We ran DFT-r2SCAN on BiRhTeO$_{6}$ (P-31c, No. 163) and found that its elastic shear modulus is 66.3 GPa, its Young's modulus (Y) is 174 GPa, its Poisson's coefficient ν is 0.31, its theoretical density is 7.52 g/cm³, its K is 147 GPa and its elastic anisotropy (universal index) is 0.45.

When Y$_{5}$CoZn$_{4}$ (P4/mmm, No. 123) is calculated with DFT-r2SCAN, the average net Bader charge per Y atom is 1.47 e, the average net Bader charge per Co atom is -1.59 e and the average net Bader charge per Zn atom is -1.44 e.

We ran r²SCAN+U on Sr$_{5}$Ca$_{3}$Mn$_{5}$Ti$_{3}$O$_{24}$ (P1, No. 1) and found that its density-of-states mass of conduction electrons is 1.3 m_0, its electron effective density of states (Nc) at 300 K is 3.9e+19 per cm³, its splitting between the lowest CB and the next like-spin CB is 0.16 eV, its opposite-spin CB edge relative to the overall CB minimum is 0.00 eV, its valence-band hole effective mass is 2.5 m_0 and its density of states effective mass of holes is 3.8 m_0.

We ran r²SCAN+rVV10 shifted to the HSE06 gap on Tl3Y2USe6 (C2/m) and found that its long-wavelength refractive index is 2.74, its optical dielectric constant is 7.51, its optical constant n at 589 nm is 2.64, its Δn (long-wavelength limit) is 0.034, its Δn(589 nm) is 0.488 and its lowest photon energy with direct absorption coefficient α$_{dir}$ ≥ 1 μm⁻¹ is 1.61 eV.

When K$_{2}$IF$_{5}$ (P-1, No. 2) is calculated with r²SCAN+SOC, the E$_{g}$ (r2SCAN+SOC) is 3.44 eV.

In the lab, LaF3 (P-3c1) shows a band gap of 9.7 eV. When LaF$_{3}$ (P6$_{3}$/mmc, No. 194) is calculated with DFT-HSE06, the calculated E$_{g}$ is 9.5 eV.

We ran r²SCAN+rVV10 shifted to the HSE06 gap on C$_{16}$H$_{14}$CaO$_{8}$ (C2/c, No. 15) and found that its lowest photon energy with direct absorption coefficient α$_{dir}$ ≥ 1 μm⁻¹ is 4.17 eV, its calculated optical absorption onset relative to E$_{g}$ is 0.07 eV, its lowest photon energy with direct absorption coefficient α$_{dir}$ ≥ 10 μm⁻¹ is 4.25 eV, its coefficient of direct absorption for 589 nm light is 0.00 per μm and its ideal solar cell efficiency for a 0.5 μm thick absorber with direct absorption only is 0.0 %.

We ran DFT-r2SCAN on Zr$_{2}$Pd$_{3}$Ga$_{4}$ (Cmce, No. 64) and found that its DOS at the Fermi level is 0.58 per eV per atom.

We ran r²SCAN+U+rVV10 on Tl$_{2}$Fe$_{2}$Br$_{7}$ (Cm, No. 8) and found that its per-atom electron population of the occupied Tl(6s) states is 2.0, its mean energy of the filled thallium 6s states measured from the valence band edge is -3.28 eV, its per-atom electron population of the occupied Tl(6p) states is 0.8, its per-atom electron population of the occupied Fe(3d) states is 6.1, its mean energy of the filled iron 3d states measured from the valence band edge is -4.49 eV and its per-atom electron population of the occupied Br(4p) states is 5.5.

We ran r²SCAN+U+rVV10 on Sr$_{2}$PbMnCl$_{8}$ (P2/m, No. 10) and found that its m$_{h}$* (20° from c*) is 6.2 m_0, its m$_{h}$* (∥ b) is 13 m_0 and its hole mass 20° off the a-axis is 21 m_0.

When V2RuPt (C2/m) is calculated with DFT-r2SCAN, the calculated fundamental gap including spin–orbit effects is 0.00 eV.

When BaIrAsF (P4/nmm, No. 129) is calculated with DFT-r2SCAN, the magnitude of the As quadrupole coupling constant is 56.1 MHz, the highest zero-field quadrupole resonance frequency of the As nuclei is 28.1 MHz, the fluorine electric field gradient (V$_{zz}$) is 1.62 ×10²¹ V/m² and the η$_{Q}$(F) is 0.00.

When C16H14 (C2/c) is calculated with DFT-HSE06, the calculated E$_{g}$ is 6.2 eV.

We ran DFT-r2SCAN on Lu$_{3}$Tl$_{5}$ (Cmcm, No. 63) and found that its atomic volume is 26 Å^3/atom.

When Ba$_{4}$H$_{4}$ICl$_{3}$ (P4mm, No. 99) is calculated with r²SCAN+rVV10, the m$_{n}$* parallel to the (001) plane is 0.45 m_0 and the electron effective mass along c is 3.7 m_0.

When Cs$_{3}$Br$_{2}$F (Cmcm, No. 63) is calculated with DFT-HSE06, the calculated direct gap E$_{g}$^dir is 5.06 eV and the calculated fundamental gap including spin–orbit effects is 4.99 eV.

When Au$_{2}$HfIn (P4/mmm, No. 123) is calculated with DFT-r2SCAN, the Re ε$_{r}$ at 633 nm wavelength is -5.4 and the imaginary part of the relative permittivity at 633 nm is 19.

When Al$_{7}$BN$_{8}$ (Cm, No. 8) is calculated with DFT-HSE06, the calculated E$_{g}$ is 5.1 eV.

We ran r²SCAN+rVV10 on NaCl-type NpTe (remark: metallic, and in good metals electrons carry most of the heat) and found that its Pugh's ratio B/G is 2.02, its speed of longitudinal sound waves is 3.27 km/s, its sound velocity v$_{T}$ (shear mode) is 1.78 km/s, its average elastic wave velocity v$_{m}$ is 1.99 km/s, its Θ$_{D}$ is 189 K and its lower limit of lattice thermal conductivity is 0.39 W/mK.

When SrCa$_{2}$Al$_{9}$ (R-3m, No. 166) is calculated with DFT-r2SCAN, the reflectivity for light of wavelength 450 nm is 65 %, the reflectivity for light of wavelength 550 nm is 65 %, the reflectivity for light of wavelength 633 nm is 68 % and the reflectivity for light of wavelength 650 nm is 68 %.

When La$_{12}$ZnSi$_{5}$ (Immm, No. 71) is calculated with DFT-r2SCAN, the ρλ along the worst axis is 48.6 ×10⁻¹⁶ Ω m².

When Hf$_{5}$CoRh$_{4}$ (P4/mmm, No. 123) is calculated with DFT-r2SCAN, the magnetic moment per atom is 0.0 μB per atom.

We ran r²SCAN+rVV10 on CuZrF$_{6}$·4H$_{2}$O (P2$_{1}$/c, No. 14) and found that its m$_{h}$* along [101] is 1.8 m_0.

When BaAu$_{2}$Si (I-42d, No. 122) is calculated with DFT-HSE06, the calculated E$_{g}$ is 0.0 eV.